| formula | case | functional | remark | vertical ionization energy [eV] | adiabatic ionization potential with rearrangement of the cation [eV] | adiabatic electron affinity (AEA) [eV] | vertical detachment energy (VDE) of the anion [eV] |
|---|---|---|---|---|---|---|---|
| gaseous Hf(SiCl3)(NMe2)3 | name: tris(dimethylamido)(trichlorosilyl)hafnium | B2GP-PLYP-D3(BJ)//ωB97X-D3(BJ) | not checked against measurements | 8.44 | 7.37 | 0.35 | 1.10 |